Calculations on RuMgO₄ (space group No. 14) with LDA (remark: doubtful: it includes the strain energy of another functional's geometry) yield a ΔE_f of -1.82 eV/atom.